Calculations on MoW3Si4Ge4 in Immm with optPBE-vdW (remark: doubtful: it includes the strain energy of another functional's geometry) yield an alloy formation enthalpy from the Cmmm parent compounds MoSiGe and WSiGe of 0.132 meV per atom.